Computed values

1. NbRu4Ba6TlO18 (P-3m1, #164), face: (0 0 1): r2SCAN+rVV10 area fraction of {0001} facets in the Wulff shape 65 %